Calculated properties

With r2SCAN+rVV10, we obtain for C4H12N2O10Se2V2 (space group P2_1/c) an E_form of -0.91 eV per atom.